First-principles data

InB5Al2N8 [I-4m2, #119], neutral Al-on-B antisite defect (Al_B) (4-fold site), 32-atom cell, from the pure elements
functional: DFT-LDA
remark: doubtful: it includes the strain energy of another functional's geometry
E_form: -1.61 eV

WMoN2 [P3m1], neutral Mo vacancy (site 1 of 2), 32-atom cell, from the pure elements
functional: DFT-LDA
E_form: 1.11 eV

MgScB4 [Pmmm, #47], neutral Sc-on-Mg antisite defect (Sc_Mg), 24-atom cell, from the pure elements
functional: MACE-MPA-0 (machine-learned potential)
E_form: -2.13 eV

zinc-blende GaSb, neutral Ga vacancy defect (Vac_Ga), 32-atom cell, Sb-rich
functional: r2SCAN meta-GGA
remark: doubtful
E_form: 1.46 eV